{"compound": "TiSi2O6", "space_group": "C2", "method": "DFT-PBE", "static dielectric constant": 5.5}